bare α-Al2O3(0001), O atom (in C11H10Co2O5; bonded to C; one of 5 alike) of the adsorbed product of the step CCTBA → CO* + C11H10Co2O5* (CCTBA dissociates at its Co-C bond), coverage 0.73 per nm² by PBEsol ΔSCF on r2SCAN+rVV10 geometries (remark: its lab check passed, but had no case like this; the product may have lower forms; less sure, as electrons probably drifted into a level that the hole pulls down) → O 1s BE (vs. E_vac of the adsorbate-free surface, one-point calibration to experiment) 538.32 eV, O 1s chemical shift referenced to the substrate's own O 1s line 2.86 eV